Calculated properties

MoN2 [P-6m2]; optB86b-vdW; volume per atom 9.5 Å³ per atom
W3Sn [No. 223]; AM05; R at 589 nm 56.97 %; refractive index n (λ = 589 nm) 4.679; extinction coefficient at 589 nm 3.352; refractive index n (λ = 193 nm) 1.678; extinction coefficient at 193 nm 2.508
Au2In2Bi [No. 164]; revTPSS; N(E) within ~0.4 eV of EF 0.409 states/eV per atom
Sn2SeS [No. 6], 1 + 1 superlattice; GLLB-SC; calculated band gap 0.70 eV
Ti3Mn3O [No. 157], 1 + 1 superlattice; HSE (remark: doubtful); highest spin moment of any atom 3.828 Bohr magnetons
Ir2SiGeP2 [No. 6], 1 + 1 superlattice; BLYP; volume per atom 16.9 Å³ per atom
PbZnSe2, sheet, two layers, turned 180°, Se over a hollow; GGA-PBEsol; N(E) within ~0.2 eV of EF 0.397 states/eV per atom
Ta2Nb2FePt [No. 67], 1 + 1 superlattice; r²SCAN; volume per atom 16.6 Å³ per atom
Al2Si2SbP [No. 6], 1 + 1 superlattice; HSE; density 3.156 g/cm³; mean distance to the closest neighbouring atom 2.411 angstrom; length of lattice vector a 6.952 angstrom; b 4.008 angstrom; lattice parameter c 9.926 angstrom; conventional-cell β 90.04 degrees
In2S [Cmcm]; PET-MAD-S 1.6 (machine-learned potential); volume per atom 24.8 Å³ per atom
Y3GaN [No. 221]; PET-MAD-S 1.6 (machine-learned potential); formation energy per atom -1.16 eV atom⁻¹
Cd4S2SeTe [No. 82]; GGA-PBEsol; volume per atom 27.8 Å³ per atom